Calculated properties

single H atom trapped in an O vacancy in low-density amorphous InGaZnO4 (5.53 g cm⁻³), mean over sites, Fermi level at the conduction band minimum, against ½O2 and ½H2
functional: HISS
remark: a learned potential made the glass; not checked against measurements
formation energy in charge state +1: 3.63 eV

Al(hfac)(CH3) adsorbed on Ru(0001), hfac: hexafluoroacetylacetonate
functional: rev-vdW-DF2
remark: this method missed its lab check
E_f [Al(s)/CH4(g)/H2O(g)/HF(g)/H2(g) references]: 5.57 eV

CHCHO adsorbed on the Mo(321) surface
functional: rev-vdW-DF2
remark: this method missed its lab check
energy of formation from CH4(g), H2O(g) and H2(g): 0.68 eV